Simulation summary

B3LYP-D4/C-PCM with 12 explicit outer waters run on [Sn(C2O4)(OH)2(H2O)2]⁰(aq), octahedral, singlet, ligand bound by 2 carboxyl O; ligand, in any protonation state: oxalate finished: mean tin–carboxyl oxygen bond length = 2.127 Å, Sn–O(H) bond length (avg.) = 2.015 Å, Sn–water bond distance (avg.) = 2.135 Å, number of H-bonds donated by the solute to the outer waters = 5, count of accepted hydrogen bonds from outer-sphere water = 6